According to PBEsol, silver metasilicate (space group Pmmn) has a lowest zone-centre optic mode frequency (negative when imaginary) of 36.09 cm^-1. According to PBE+U, Li3Co3AgO6 (space group P1) has an a of 6.590 Å, a unit-cell parameter b of 6.623 Å and a c-axis lattice parameter of 7.690 Å.